HSE06 gives C12H10Cu3N36O2 in P-1 a calculated 1L band gap of 3.25 eV.

r2SCAN gives the monoclinic Ge7Si9 (210) surface in Pm, No. 6 (Ge7Si9-terminated, with Ge7Si9 beneath) an average surface energy of 1.44 J/m^2 and an average of the principal surface stresses (mean of both faces, tension positive) of 0.3 N/m.

r2SCAN gives H(i) in zinc blende SiGe (an ordered alloy) an E(1+/1-) - E_VBM of 0.29 eV.

HSE06 predicts that v(Si)–F(O) in α-quartz SiO2 (remark: the host may rearrange around v_Si(-2)) has a pair binding energy for F(O)^{1+} + v(Si)^{2-} → (F(O)–v(Si))^{1-} (energy cost of separating the pair) of 5.26 eV.

r2SCAN+rVV10 predicts that the triclinic AgBSe2 (001) surface in P-1, No. 2 (Se-terminated, with Se and B beneath) has a change in distance of the outermost Se atoms from the slab midplane on relaxation of 0.03 Å.

r2SCAN+rVV10 with HSE06 band edges predicts that interstitial Si in h-BN in P63/mmc has an E_ZPL (electron capture, initial charge +1) of 2.97 eV, a d_FC (electron capture, initial charge state +1) of 1.45 eV, an emission peak energy for radiative electron capture in charge state +1 of 1.51 eV and a photoluminescence linewidth at 300 K for recombination of a conduction-band electron with the defect in charge state +1 of 0.75 eV.

HSE06 gives Y on Ba's site in BaNiO2 in Cmcm an E(1+/0) - E_VBM of 1.87 eV and a donor ionization energy (1+/0) of 0.81 eV.

r2SCAN+rVV10 gives monoclinic TiSn(PO4)2 in P21/m, No. 11 a volume per atom of 13.1 Å3/atom.

r2SCAN gives the pyrochlore iridate Y2Ir2O7 (110) surface (YIrO3-terminated, with 2 O beneath) a work function φ of 4.22 eV.

r2SCAN with HSE06 band edges gives F on O's site in Ca2ZrO4 in Pbam (site 4h at 0.14 0.81 0.5) (remark: further charges may be stable) an emission FWHM at 300 K for hole capture in charge state 0 of 0.66 eV.

r2SCAN predicts that the (114) facet of tetragonal Ta6MoIr intermetallic in I4/mmm, No. 139 (Ta6MoIr-terminated, with Ta6MoIr beneath) has a surface formation energy of 2.82 J/m^2.

When CuWO4 (P-1) is measured, the formation enthalpy is -1105 kJ/mol (298 K). r2SCAN gives monoclinic wolframite-type CuWO4 a formation energy of -1.78 eV/atom.

r2SCAN+rVV10 with HSE06 band edges predicts that Mg(Li) in monoclinic Li2HPO3·H2O in P21/c, No. 14 (site 4e at 0.19 0.68 0.61) has an E(1+/1-) - E_VBM of 5.05 eV and an E_CBM - E(1+/1-) of 2.86 eV.

r2SCAN with HSE06 band edges predicts that O on F's site in Sr5V3O12F in P63/m (remark: further charges may be stable) has an acceptor ionization energy (0/1-) of 2.80 eV and an E_CBM - E(0/1-) of 2.87 eV.

r2SCAN gives a randomly mixed alloy of AgGa0.5In0.5O2 in R-3m, No. 166 an enthalpy of mixing of 21.0 meV/atom, a solid-solution interaction parameter W of 0.335 eV per shared site, a D_calc of 7.25 g cm⁻³ and a departure of the cell volume from Vegard's law (positive if larger) of -0.2 %.

r2SCAN+rVV10 gives the (100) surface of Ba4Si3Br2 in P21/c (ending in Br over Br) a surface formation energy of 0.30 J/m^2.

r2SCAN+rVV10 predicts that rhombohedral PaSiBr in R-3m, No. 166 has a monolayer thickness between outermost atomic centers of 7.59 Å, a layer strain upon isolation from the bulk of 0.0 %, a d_interlayer (bulk) of 10.67 Å and a closest atomic contact between neighboring layers of 3.87 Å.

r2SCAN+rVV10 with HSE06 band edges gives Br(S) in orthorhombic Ba3ThSe5S2 in Imm2, No. 44 an E(1+/0) - E_VBM of 0.82 eV, a donor ionization energy (1+/0) of 1.66 eV, an acceptor ionization energy (0/1-) of 0.87 eV and an E_CBM - E(0/1-) of 1.61 eV.

r2SCAN with HSE06 band edges predicts that Zr on Sc's site in SrCuScS3 in Cmcm (remark: further charges may be stable) has an E(1+/0) - E_VBM of 1.56 eV and a donor ionization energy (1+/0) of 0.33 eV.

r2SCAN with HSE06 band edges gives Sb(i) in schafarzikite-type MgSb2O4 (remark: further charges may be stable) a number of unpaired spins in charge state +3 of 0.00, a number of unpaired spins in charge state +2 of 1, a number of unpaired spins in charge state +1 of 0.00, a number of unpaired spins in charge state 0 of 1 and a number of unpaired spins in charge state -1 of 0.00.

HSE06 gives the (20-1) facet of monoclinic Ba2SnF8 (barium tin fluoride) in C2/m, No. 12 (F-terminated, with F and Ba beneath, from the bulk band edges) an ionization energy of 10.22 eV.

r2SCAN with HSE06 band edges predicts that Al(Si) in burpalite (Na2CaZrSi2O7F2) (site 4e at 0.35 0.62 0.83, in the growth that favours it most) (remark: further charges may be stable) has a formation energy for E_F in the middle of the band gap of 0.17 eV.

r2SCAN with HSE06 band edges predicts that H(i) in triclinic Ca2ZrTiSi2O10 in P-1, No. 2 (in the growth that favours it most) (remark: further charges may be stable) has a charge-state +1 formation energy (E_F at the VB maximum) of -2.60 eV, a charge-state 0 formation energy (E_F at the VB maximum) of 1.18 eV and a charge-state -1 formation energy (E_F at the VB maximum) of 6.70 eV.

PBE0 gives F(i)–La(Ca) in fluorite CaF2 an E(1+/0) - E_VBM of 1.61 eV.

r2SCAN+rVV10 with HSE06 band edges predicts that H(i) in trigonal Se (in the growth that favours it most) has a charge-state +1 formation energy (E_F at the VB maximum) of 1.00 eV, a charge-state 0 formation energy (E_F at the VB maximum) of 1.67 eV and a charge-state -1 formation energy (E_F at the VB maximum) of 2.44 eV.

r2SCAN predicts that neutral v(Mn) in orthorhombic Mn2CoGa intermetallic in Imm2, No. 44 (site 2b at 0 0.5 0.25, Mn-rich) has an unrelaxed E_form of 1.75 eV and a change in total magnetic moment of 4.5 μB.

r2SCAN predicts that the monoclinic SrVOSe2 (201) surface in C2/m, No. 12 (Se-terminated, with SrO beneath) has a work function φ of 5.15 eV.

r2SCAN gives neutral v(S) in tetragonal GeSiS4 in I-4, No. 82 (S-rich) a defect formation energy of 2.02 eV.

DD-RSH-CAM gives H(i) in chalcopyrite ZnSnP2 an E(1+/1-) - E_VBM of 1.19 eV and an E_CBM - E(1+/1-) of 0.56 eV.

r2SCAN predicts that the (100) surface of Cu2TiTe3 in C2/m (ending in Cu over 2 Te) has a change in distance of the outermost Cu atoms from the slab midplane on relaxation of -0.43 Å.

r2SCAN predicts that neutral v(O) in orthorhombic LaScO3 in Pnma, No. 62 (site 4c at 0.47 0.25 0.6, O-rich) has an unrelaxed E_form of 6.96 eV and a change in total magnetic moment of 0.0 μB.

r2SCAN gives the (111) facet of monoclinic Ba3TaO6 (barium tantalum oxide) in C2/m, No. 12 (O-terminated, with O, O and Ba beneath) a change in distance of the outermost O atoms from the slab midplane on relaxation of -0.49 Å.